At the rev-vdW-DF2//r²SCAN+rVV10 level, a full inhibitor layer of butylphosphonic acid (bound by BuPO3H2 → PC4H10O3* + ½ H2) on bare Pt(111) (1.67 nm² cell, 4.8 molecules per nm²) (remark: r2SCAN+rVV10 missed its lab check on layers' densities and losses; the full layer is bonded otherwise than a lone molecule) shows an average energy change of the reaction per molecule of -0.99 eV and a ΔE_r of re-attaching the weakest-held molecule of -1.38 eV.

According to RPBE//r²SCAN+rVV10, a full inhibitor layer of hexamethyldisilazane (bound by SiMe3(NHSiMe3) → Si2C6H18N* + ½ H2) on bare Ru(0001) surface (1.57 nm² supercell, coverage of 1.9 molecules/nm²) (remark: r2SCAN+rVV10 missed its lab check on layers' densities and losses) has an average energy change of the reaction per molecule of 1.18 eV and a ΔE_r of re-attaching the weakest-held molecule of 1.33 eV.

At the rev-vdW-DF2//r²SCAN+rVV10 level, a full inhibitor layer of butanethiol (bound by BuSH + OH* → C4H9S* + H2O) on 2×1 reconstruction of Si(100) with one OH and one H coadsorbed on each dimer and OH at the same end of every dimer in a row (1.18 nm² supercell, coverage of 3.4 molecules/nm²) (remark: r2SCAN+rVV10 missed its lab check on layers' densities and losses; this layer may not form) shows an average energy change of the reaction per molecule of -0.19 eV and a ΔE_r of re-attaching the weakest-held molecule of -0.14 eV.

At the RPBE//r²SCAN+rVV10 level, a full inhibitor layer of (dimethylamino)trimethylsilane (bound by SiMe3(NMe2) → SiC5H14N* + ½ H2) on bare W(110) (1.48 nm² cell, 2.0 molecules per nm²) (remark: r2SCAN+rVV10 missed its lab check on layers' densities and losses) shows an average energy change of the reaction per molecule of 0.71 eV and a ΔE_r of re-attaching the weakest-held molecule of 1.00 eV.

According to optB88-vdW//r²SCAN+rVV10, a full inhibitor layer of benzaldehyde (bound by benzaldehyde + H* → C7H7O*) on amorphous SiO2 with 4.1×10¹⁴ OH/cm² (1.45 nm² supercell, coverage of 3.4 molecules/nm²) (remark: r2SCAN+rVV10 missed its lab check on layers' densities and losses; one patch of a glass that a learned potential made; the slab has a lower form; this layer may not form) has an average energy change of the reaction per molecule of -0.66 eV and a ΔE_r of re-attaching the weakest-held molecule of -0.69 eV.

According to HSE06-D3(BJ)//r²SCAN+rVV10, a full inhibitor layer of (dimethylamino)dimethyl(octyl)silane (bound by SiMe2(nOct)(NMe2) + H* → SiC10H23* + C2H7N) on amorphous Al2O3 with 7.2 OH per nm² (1.11 nm² cell, 2.7 molecules per nm²) (remark: r2SCAN+rVV10 missed its lab check on layers' densities and losses; one patch of a glass that a learned potential made; the slab has a lower form) has an average energy change of the reaction per molecule of -1.47 eV and a ΔE_r of re-attaching the weakest-held molecule of -1.33 eV.

At the rev-vdW-DF2//r²SCAN+rVV10 level, a full inhibitor layer of (dimethylamino)trimethylsilane (bound by SiMe3(NMe2) → SiC5H14N* + ½ H2) on bare Cu(100) surface (1.01 nm² supercell, coverage of 2.0 molecules/nm²) (remark: r2SCAN+rVV10 missed its lab check on layers' densities and losses; the full layer is unfavourable at 200 °C and 100 Pa) shows an average energy change of the reaction per molecule of -0.07 eV and a ΔE_r of re-attaching the weakest-held molecule of 0.01 eV.

According to r²SCAN+rVV10, a full inhibitor layer of ethanethiol (bound by EtSH + NH2* → C2H5S* + NH3) on non-crystalline Si3N4 with 4.3 surface NH2 and 4.3 surface NH per square nanometer (1.16 nm² supercell, coverage of 3.4 molecules/nm²) (remark: this method missed its lab check on layers' densities and losses; one patch of a glass that a learned potential made; the slab has a lower form; this layer may not form) has an average energy change of the reaction per molecule of -0.19 eV and a ΔE_r of re-attaching the weakest-held molecule of -0.11 eV.

At the RPBE//r²SCAN+rVV10 level, a full inhibitor layer of aniline (bound by aniline → C6H6N* + ½ H2) on pristine TiN(100) (1.78 nm² supercell, coverage of 4.5 molecules/nm²) (remark: r2SCAN+rVV10 missed its lab check on layers' densities and losses; its electronic state is in doubt) shows an average energy change of the reaction per molecule of 0.24 eV and a ΔE_r of re-attaching the weakest-held molecule of 0.23 eV.

At the optB88-vdW//r²SCAN+rVV10 level, a full inhibitor layer of 3-hexyne (bound by hexyne + H* → C6H11*) on hydroxylated ZrO2(-111) in the monoclinic phase, with 4.5 bridging OH/nm² (1.33 nm² supercell, coverage of 3.0 molecules/nm²) (remark: r2SCAN+rVV10 missed its lab check on layers' densities and losses; sensitive to the site; this layer may not form) shows an average energy change of the reaction per molecule of -1.95 eV and a ΔE_r of re-attaching the weakest-held molecule of -2.03 eV.

According to HSE06-D3(BJ)//r²SCAN+rVV10, a full inhibitor layer of benzenethiol (bound by PhSH + OH* → C6H5S* + H2O) on amorphous HfO2 with 6.7×10¹⁴ OH/cm² (1.19 nm² supercell, coverage of 4.2 molecules/nm²) (remark: r2SCAN+rVV10 missed its lab check on layers' densities and losses; one patch of a glass that a learned potential made; the full layer is unfavourable at 200 °C and 100 Pa) has an average energy change of the reaction per molecule of -0.32 eV and a ΔE_r of re-attaching the weakest-held molecule of 0.09 eV.

According to RPBE//r²SCAN+rVV10, a full inhibitor layer of butanethiol (bound by BuSH → C4H9S* + ½ H2) on bare Mo(110) surface (1.54 nm² supercell, coverage of 5.9 molecules/nm²) (remark: r2SCAN+rVV10 missed its lab check on layers' densities and losses) has an average energy change of the reaction per molecule of -1.13 eV and a ΔE_r of re-attaching the weakest-held molecule of -0.16 eV.

According to ωB97M-V//r²SCAN+rVV10, a full inhibitor layer of ethanol (bound by EtOH + OH* → C2H5O* + H2O) on amorphous TiO2 with 4.1×10¹⁴ OH/cm² (1.46 nm² supercell, coverage of 4.1 molecules/nm²) (remark: r2SCAN+rVV10 missed its lab check on layers' densities and losses; one patch of a glass that a learned potential made; sensitive to the site) has an average energy change of the reaction per molecule of -0.15 eV and a ΔE_r of re-attaching the weakest-held molecule of 0.03 eV.

According to r²SCAN+rVV10, a full inhibitor layer of acetylacetone (enol) (bound by Hacac + OH* → C5H7O2* + H2O) on disordered RuO2 layer on Ru(0001), with 3.8 OH per nm² (a model of ruthenium's native oxide) (1.57 nm² cell, 2.5 molecules per nm²) (remark: this method missed its lab check on layers' densities and losses; one patch of a glass that a learned potential made; sensitive to the site) has an average energy change of the reaction per molecule of -0.49 eV and a ΔE_r of re-attaching the weakest-held molecule of 0.10 eV.

According to r²SCAN+rVV10, a full inhibitor layer of (dimethylamino)trimethylsilane (bound by SiMe3(NMe2) + H* → SiC3H9* + C2H7N) on amorphous Ta2O5 with 4.7×10¹⁴ OH/cm² (1.27 nm² supercell, coverage of 3.9 molecules/nm²) (remark: this method missed its lab check on layers' densities and losses; one patch of a glass that a learned potential made; the slab has a lower form) has an average energy change of the reaction per molecule of -1.03 eV and a ΔE_r of re-attaching the weakest-held molecule of -0.77 eV.